bare amorphous InGaZnO4, surface Zn atom (bonded to 3 O, and to C of the adsorbate; 1.7 Å below the adsorbate-free surface's top heavy atom) beside intact adsorbed Pt(MeCp)Me3, coverage 0.86 per nm² by r²SCAN+rVV10 (remark: one small patch, and a learned potential made the glass) => shortest Zn–O bond 1.90 Å, d_max(Zn–O) 1.99 Å, Zn–C bond length to the adsorbate 2.25 Å